When intermetallic Ca2MnAl3 (P4_332, #212) is calculated with PBEsol+DMFT at 600 K with a fixed double counting, the smaller of the magnetic-ion shares of the valence and conduction band edge states in DMFT, taken as 0 when no gap exists or a wide band sets it is 0.00 % and the mean long-time local moment on manganese in dynamical mean-field theory is 3.30 μ_B. We ran DFT-r2SCAN on intermetallic W2FePd (P-1, #2) and found that its mass per unit volume is 14.82 g/cm^3, its energy above the convex hull of competing phases is 28 meV atom⁻¹, its crystal binding energy relative to isolated atoms is 6.21 eV atom⁻¹ and its density of states at the Fermi level is 0.47 per eV per atom.